Task: estimate the ωB97M-V//ωB97X-D3(BJ) result for gaseous ZrCl(NMe2)2 (name: chlorobis(dimethylamido)zirconium).
Answer: Zr 4d share of the orbital emptied by vertical ionization 68 %, Zr 5s share of the orbital emptied by vertical ionization 28 % and root-mean-square radius of the orbital emptied by vertical ionization 1.7 Å

Task: estimate the r2SCAN+rVV10 result for antipolar orthorhombic (Pbca) ZrO2 with Si on 6.25% of the cation sites, with the dopants filling adjacent cation planes in turn, normal to the polar phase's c axis (stress-free, Zr30Si2O64 cell) (remark: not checked against measurements).
Answer: energy relative to the polar Pca21 phase -0.3 meV per formula unit

Task: estimate the transition-state theory on r2SCAN+rVV10 result for MoO2Cl2 adsorbed on a full inhibitor layer of butylphosphonic acid (bound by BuPO3H2 → PC4H10O3* + ½ H2; 5.6 per nm²) on TiN (100), bare (1.78 nm² of surface per supercell) (remark: not checked against measurements; with estimated vibrations).
Answer: log10 of the rate constant of molecular desorption in s⁻¹ (250 °C) 12.8

Task: estimate the scalar-relativistic r2SCAN result for an isolated pair of neutral Mg and Lu atoms (lowest electronic state found, the interaction energy over the bare nuclei's repulsion) (remark: not checked against measurements).
Answer: screening function (2 Å apart) 0.000557, screening function (2.2 Å apart) 0.000320, screening function (2.4 Å apart) 0.000174, screening function (2.6 Å apart) 5.49e-05, screening function (2.8 Å apart) -3.71e-05 and screening function (3 Å apart) -8.77e-05

Q: What does r²SCAN give for O on As's site next to Si on Ga's site in zinc-blende GaAs [F-43m] (charge 0, atom: O with 1 Si at 1.62 Å and 1 Ga at 1.97 Å, part of the defect)?
A: The Bader charge of O (ground state) is -1.48 e.

Q: What does HSE06 give for nitrogen replacing oxygen in ordered Hf0.5Zr0.5O2 [P-1] (at the 2i position of the ordered alloy, a site surrounded by 1 Hf, 2 Zr and 1 O atoms at 2.20 Å on average, with chemical potentials set to their elemental values) (remark: not checked against measurements)?
A: The formation energy with Fermi level at valence band top (charge -1) is 7.66 eV.

Task: estimate the r2SCAN+rVV10 + harmonic transition-state theory result for an O vacancy near the interface of amorphous SiO2 on single-layer MoS2 (2.5 Å into the amorphous SiO2 from interface 1, total charge 0, reaction: Si-Si + H2 → Si-H + H-Si) (remark: one path at one site in one model; only H's modes are counted; no tunnelling; not checked against measurements).
Answer: kinetic isotope effect on the forward rate, hydrogen over deuterium (at 125 °C) 1.6, kinetic isotope effect on the forward rate, hydrogen over deuterium (at 400 °C) 1.8, kinetic isotope effect on the reverse rate, hydrogen over deuterium (at 125 °C) 2.2 and kinetic isotope effect on the reverse rate, hydrogen over deuterium (at 400 °C) 1.8

Q: What does r2SCAN-D4//ωB97X-D3(BJ) give for dissociative electron capture by gaseous CrO2H2 to give CrO2H + H⁻ (remark: not checked against measurements; the double hybrid and the other functionals disagree)?
A: The thermochemical threshold energy at 0 K is 1.66 eV.

Task: estimate the B2GP-PLYP-D3(BJ)//ωB97X-D3(BJ) result for gaseous Zn(OMe)2 (name: dimethoxozinc) (remark: not checked against measurements).
Answer: vertical ionization energy 9.96 eV, adiabatic ionization energy 9.55 eV, adiabatic electron affinity 0.37 eV and anion vertical detachment energy 1.62 eV

Task: estimate the r2SCAN on r2SCAN+rVV10 geometries result for a surface Hf atom (bonded to 6 O, and to O of the adsorbate; 3.3 Å below the adsorbate-free surface's top heavy atom) beside intact adsorbed CF3COOH on amorphous HfO2 with 6.7 OH per nm² (coverage 0.84 per nm²) (remark: one small patch, and a learned potential made the glass; at best metastable, as a reacted form is lower; a bond of the surface opens).
Answer: Bader charge of Hf (ground state) 2.63 e and Bader charge of Hf (with the core hole, counting its charge) 2.78 e

Task: estimate the harmonic transition-state theory on r2SCAN+rVV10//rev-vdW-DF2 result for SiHF3_ad → SiF3_ad + H_ad on δ-Ni2Si (100) (Ni-terminated, axes b < a < c) (remark: the same calculation in rev-vdW-DF2 missed its lab check on barriers; it probably has a faster way to split).
Answer: log10 of the forward rate constant in s⁻¹ (200 °C) 12.1, log10 of the forward rate constant in s⁻¹ (300 °C) 12.3, log10 of the forward rate constant in s⁻¹ (400 °C) 12.5, log10 of the backward rate constant in s⁻¹ (300 °C, per site at unit coverages) 11.9 and log10 of the reaction probability per collision from the gas (300 °C) 0.0

Task: estimate the r²SCAN result for magnesium-doped InP (F-43m) with a dopant concentration of 7.3×10²⁰ atoms/cm³ (3.7% of the indium replaced) (ordered neutral dopants, lattice constants fixed at pristine r2SCAN+rVV10 values) (remark: the same calculation in HSE06 missed its lab check).
Answer: change from spin-orbit coupling in the optical effective mass (undoped host with as many holes in rigid bands) 7 %

Task: estimate the HSE06 ΔSCF on r2SCAN+rVV10 geometries result for a C atom (in C3H6O2; bonded to 3 H and C) of reacted EtCOOH (turned into C4H9O2 (with CH3 from the slab, on Si)) on amorphous SiO2 surface with Si-CH3 species at an areal density of 4.1 nm⁻² (θ = 0.69 nm⁻²) (remark: not checked against measurements; one small patch, and a learned potential made the glass; other products may be lower).
Answer: core-level C 1s binding-energy shift (relative to C bonded to 3 H and C in gaseous EtCOOH) -1.13 eV

Q: What does HSE06 ΔSCF on r2SCAN geometries give for a random atom in amorphous In-Ga-Zn oxide (In:Ga:Zn = 4:2:3) (defect-free) (remark: not checked against measurements; a learned potential made the glass)?
A: The core-level O 1s binding-energy shift (relative to its element's mean in the defect-free film, mean over 48 sites) is -0.06 eV, the core-level O 1s binding-energy shift (relative to its element's mean in the defect-free film, lowest of 48 sites) is -0.75 eV, the core-level O 1s binding-energy shift (relative to its element's mean in the defect-free film, highest of 48 sites) is 0.69 eV, the scatter (1σ) of the core-level O 1s binding-energy shift (over 48 sites) is 0.36 eV, the core-level O 1s binding-energy shift (relative to its element's mean in the defect-free film, mean over the 4 sites where it's bonded to 2 In and 1 Ga) is 0.02 eV and the core-level O 1s binding-energy shift (relative to its element's mean in the defect-free film, mean over the 3 sites where it's bonded to 2 In, 1 Ga and 1 Zn) is -0.24 eV.

Task: estimate the LAK on r2SCAN geometries result for a Ga atom (bonded to 4 O at 1.83 to 1.87 Å) (the lower in coupling of 2 such) in a-InGaZnO4 (low density, 4.75 g/cc) (quenched structure 5, no defects) (remark: such values missed their lab check; a learned potential made the glass).
Answer: quadrupole coupling C_Q of ⁷¹Ga -10.0 MHz

Task: estimate the PBEsol result for rutile TiO2 with 4 F for O and 1 Ti vacancy in 8 formula units (lowest arrangement found, stress-free, space group C2/m, the ideal rutile cell's axes a ≤ b) (remark: the same calculation in r2SCAN+rVV10 missed its lab check; undoped rutile TiO2 comes out much too soft).
Answer: soft-mode frequency along a 63 cm-1, soft-mode frequency along b 63 cm-1, soft-mode frequency along c 63 cm-1, soft-mode share of the ionic permittivity along a 0.39, soft-mode share of the ionic permittivity along b 0.39 and soft-mode share of the ionic permittivity along c 0.29

Q: What does r2SCAN+rVV10 with HSE06 band edges give for gold at an interstitial site in hexagonal boron nitride (remark: a lower state may be missing)?
A: The zero phonon line (hole capture at charge 0) is 3.16 eV, the relaxation energy (hole capture at charge 0) is 1.01 eV, the mean phonon energy (hole capture at charge 0) is 79 meV, the classical barrier to nonradiative capture (hole capture at charge 0) is 1.16 eV and the emission width at 300 K (hole capture at charge 0) is 0.70 eV.

Q: What does r²SCAN give for an In atom (bonded to 6 O; 3.11 Å from the defect) at interstitial H (charge +1; as a hydroxyl; nearest metals In at 2.5 Å, In at 2.6 Å, In at 2.7 Å, In at 2.9 Å and In at 3.1 Å) in amorphous In-Ga-Zn oxide (In:Ga:Zn = 10:1:1) (remark: not checked against measurements; a learned potential made the glass; includes a lasting rearrangement of the glass; without the cell's charged background, about 0.2 eV higher per unit of positive charge; with the core hole its sign may differ)?
A: The initial-state In 1s binding-energy shift (relative to its element's mean in the defect-free film) is -0.08 eV and the initial-state In 1s binding-energy shift (relative to the same atom without the defect) is -0.08 eV.

Task: estimate the r2SCAN ΔSCF on HSE06 geometries result for a Hf atom (bonded to 6 O at 2.02 to 2.32 Å and 1 Hf at 3.73 Å; 2.1 Å from the defect's centre; 1.4 Å into the monoclinic HfO2 from the interface) at an O vacancy (charge 0; 1.8 Å into the monoclinic HfO2 from the interface) in a stack of monoclinic HfO2(001) on amorphous SiO2 (remark: atoms' shifts narrowly missed their lab check; one small model of the interface; the frozen core made Hf's shifts 21% too large in test molecules).
Answer: core-level Hf 4f binding-energy shift (relative to the same atom without the defect) -0.62 eV

Q: What does r2SCAN (VASP) give for sulfur replacing silicon at the intrinsic stacking fault on the (111) plane in elemental silicon [Fd-3m] (q = 0, with respect to the same defect in the bulk) (remark: not checked against measurements)?
A: The site energy (0.4 Å from the fault's middle, in hexagonal stacking) is -0.180 eV, the site energy (2.8 Å from the fault's middle, in hexagonal stacking) is 0.071 eV, the site energy (3.6 Å from the fault's middle, in cubic stacking) is -0.100 eV, the site energy (5.9 Å from the fault's middle, in cubic stacking) is 0.046 eV and the site energy (9.8 Å from the fault's middle, in cubic stacking) is -0.006 eV.

Q: What does r2SCAN+rVV10 on rescaled PBEsol geometries give for the solute Sn on the (0001) surface of Ru [P63/mmc] (unreconstructed, with the B step (close-packed, with a triangular microfacet), on the vicinal (01-19) surface with terraces 10.5 Å wide on average, between A and B steps in turn, one Sn per 8.1 Å of step, relative to Sn in place of a top-layer Ru atom in the terrace's middle) (remark: not checked against measurements)?
A: The site energy (in place of a step-edge Ru atom) is -0.34 eV, the site energy (in place of a top-layer Ru atom at the step's foot) is 1.60 eV, the site energy (attached to the step as an adatom, with the extra Ru atom at the bulk's energy) is 0.07 eV and the site energy (as an adatom on the terrace, with the extra Ru atom at the bulk's energy) is 0.78 eV.

Task: estimate the rev-vdW-DF2 result for Al in place of one Si atom in the top plane of the Mo/Si-terminated tetragonal MoSi2(110) surface (remark: this method missed its lab check on pure metals).
Answer: substitution energy (Al taken from solid Al, Si returned to solid Si) -0.25 eV and segregation energy (from the like site 4.5 Å deep, negative if this site is favored) -0.43 eV

Q: What does ωB97M-V//ωB97X-D3(BJ) give for electron-impact cracking of MoO2I gas to MoO2⁺ + I + 2e⁻ (remark: not checked against measurements)?
A: The thermochemical threshold energy at 0 K is 11.69 eV.

Q: What does ωB97M-V//ωB97X-D3(BJ) give for the gas-phase reaction WH4⁻ → WH3⁻ + H (remark: not checked against measurements)?
A: The dissociation energy at 0 K is 3.03 eV.

Task: estimate the rev-vdW-DF2 on r2SCAN+rVV10 geometries result for one He atom in Si4O5N2 in non-crystalline form (one amorphous cell, at its Si6N3O3 ring bottleneck, nearest atom 2.04 Å from the center in the gas-free matrix, minimum penetrant–matrix distance He–O 2.27 Å) (remark: not checked against measurements; a learned potential made the glass).
Answer: barrier to permeation (highest point of the easiest path through the glass, relative to the free gas) 0.41 eV and barrier to diffusion (highest point of the easiest path through the glass, relative to the lowest site) 0.47 eV

Task: estimate the optB88-vdW//rev-vdW-DF2 result for Cl loss from adsorbed SiClN(C(CH3)(NCH(CH3)2))(CH(CH3)2) to give SiN(C(CH3)(NCH(CH3)2))(CH(CH3)2)* and Cl* on the Si termination of NiSi2(111) (remark: the same calculation in rev-vdW-DF2 missed its lab check).
Answer: activation barrier from the adsorbed reactant 0.60 eV

Q: What does LAK with a full core hole on r2SCAN geometries give for an O atom (neighbours Zn at 1.97 Å (which has 3 O), In at 2.12 Å (5 O), In at 2.23 Å (5 O), In at 2.27 Å (6 O); 2.7 Å from the defect) at an O vacancy (charge +2; the missing O was bonded to 2 In and 2 Zn; nearest metals Zn at 2.3 Å, In at 2.5 Å, In at 2.7 Å, Zn at 3.1 Å and Zn at 3.2 Å) in amorphous ternary oxide containing indium and zinc in a mole ratio of 1 to 1 (1 eV smearing, energy calibration from the experimental ZnO peak position) (remark: such values missed their lab check; a learned potential made the glass)?
A: The onset of the O K-edge absorption (where the cross-section reaches 0.25 Mb) is 531.40 eV, the centroid of the O K-edge absorption (over 528 to 548 eV) is 538.19 eV, the peak energy of the O K-edge absorption (1st of 2 peaks) is 533.3 eV and the peak energy of the O K-edge absorption (2nd of 2 peaks) is 538.4 eV.

Q: What does r2SCAN+rVV10 give for Al/1T-TiS2 monolayer with one upper-face S monovacancy (one Al atom, no substrate) (adatom arriving from the upper side, at its relaxed position, 47-atom periodic layer)?
A: The work function (on the atom's side) is 5.42 eV.

Task: estimate the harmonic transition-state theory on optB88-vdW//rev-vdW-DF2 result for the reaction Zn(C2H5)(acac)* → Zn(acac)* + C2H5* on Ni(111) (acac: acetylacetonate) (remark: the same calculation in rev-vdW-DF2 missed its lab check on barriers; no saddle, as the path falls straight to the products).
Answer: log10 of the forward rate constant in s⁻¹ (200 °C) 7.9, log10 of the forward rate constant in s⁻¹ (300 °C) 8.6, log10 of the forward rate constant in s⁻¹ (400 °C) 9.1, log10 of the backward rate constant in s⁻¹ (300 °C, per site at unit coverages) 6.5 and log10 of the reaction probability per collision from the gas (300 °C) 0.0

Q: What does HISS give for an O vacancy with added 2 H near the interface of Al2O3 on Si(001) (0.2 Å into the amorphous Al2O3 from interface 1, the upper (001) face of Si against Al2O3) (remark: one site in one model; the passivant doesn't stay bonded at the defect; includes a wider rearrangement of the stack; its depth differs with its charge; the same calculation in HSE06 missed its lab check)?
A: The transition level above valence band of Si (+2/0) is 0.37 eV.

Task: estimate the HISS result for an intact O2 molecule in the interstitial space of amorphous In–Ga–Zn oxide (In/Ga/Zn = 1/2/1) (void-adjacent site where it sits as triplet O2 in charge state 0, one O not bonded to any metal, the other bonded to Zn at 2.32 Å) (remark: a learned potential made the glass; not checked against measurements, and a related check on crystals missed; one site in one model).
Answer: transition level below conduction band (0/-2) 1.18 eV, transition level below conduction band (0/-1) 1.51 eV and transition level below conduction band (-1/-2) 0.85 eV

Q: What does r2SCAN ΔSCF on r2SCAN+rVV10 geometries give for a C atom (bonded to 2 H and 2 C; C-C 1.52 to 1.53 Å) of gaseous butylphosphonic acid (BuPO3H2) (free molecule)?
A: The core-level C 1s binding energy (from the vacuum level, calibrated to one measured line) is 290.77 eV, the core-level C 1s binding-energy shift (relative to C bonded to 4 H in gaseous CH4) is -0.07 eV, the initial-state part of the C 1s shift (relative to C bonded to 4 H in gaseous CH4) is 0.82 eV and the final-state (screening) part of the C 1s shift (relative to C bonded to 4 H in gaseous CH4) is -0.89 eV.